Computed values

Task: estimate the PET-OMat-S (machine-learned potential) result for cubic Au$_2$HfSc (Fm-3m) (remark: without LO-TO splitting).
Answer: top optical phonon 185 cm-1

Q: What does GGA-PBEsol give for MnCo3Ga4 (P4/mmm) (+3% uniaxial strain along [001]) (remark: without LO-TO splitting)?
A: The top optical phonon is 257 cm-1.

Q: What does PET-OMat-S+D3(BJ) (machine-learned potential) give for monoclinic NS (P2$_1$/c) (at p = 6 GPa) (remark: without LO-TO splitting)?
A: The top optical phonon is 969 cm-1.

Q: What does GGA-PBEsol give for CaZn3SeTe3 (R3m) (at 4 GPa) (remark: without LO-TO splitting)?
A: The top optical phonon is 258 cm-1.

Q: What does PET-MAD-S 1.6+D3(BJ) (machine-learned potential) give for Na3Sc2AlSb3H3 (R3) (remark: without LO-TO splitting)?
A: The top optical phonon is 1566 cm-1.

Task: estimate the GGA-PBEsol result for double perovskite Ba$_2$LuNbO$_6$ (remark: without LO-TO splitting).
Answer: top optical phonon 802 cm-1

Q: What does HSE give for tetragonal Cu$_4$Ni$_2$Y (I4/mmm) (remark: without LO-TO splitting)?
A: The top optical phonon is 267 cm-1.

Q: What does GGA-PBEsol give for tetragonal BiMgRb (P4/nmm) (remark: without LO-TO splitting)?
A: The top optical phonon is 242 cm-1.

Q: What does HSE give for BiTeF (P63mc) (remark: without LO-TO splitting)?
A: The top optical phonon is 220 cm-1.

Task: estimate the r²SCAN result for tetragonal BiGa$_2$Nb$_4$Rh$_4$Sb (I-4) (using the Nb$_4$Co$_4$Ga$_2$BiSb cell parameters) (remark: without LO-TO splitting).
Answer: top optical phonon 315 cm-1

Q: What does GGA-PBEsol give for tetragonal NbTaZr (I4mm) (remark: without LO-TO splitting)?
A: The top optical phonon is 184 cm-1.

Q: What does GGA-PBEsol give for rhombohedral ordered In$_{0.75}$Al$_{0.25}$Sb (R3m) (remark: without LO-TO splitting)?
A: The top optical phonon is 305 cm-1.

Task: estimate the HSE result for monoclinic BaCaSe$_4$Sr$_2$ (P2/m) (-3% uniaxial deformation along [100], cell otherwise fixed) (remark: without LO-TO splitting).
Answer: top optical phonon 192 cm-1

Q: What does LDA give for Rb2AgTlI4 (P2/m) (on the lattice of Rb2KTlI4) (remark: without LO-TO splitting)?
A: The top optical phonon is 123 cm-1.

Q: What does PET-MAD-S 1.6 (machine-learned potential) give for β-NNb$_2$ (P-31m) (remark: without LO-TO splitting)?
A: The top optical phonon is 534 cm-1.

Q: What does GGA-PBEsol give for Ga3AlP2As2 (Fmm2) (+1.8% shear strain between [010] and [001]) (remark: without LO-TO splitting)?
A: The top optical phonon is 412 cm-1.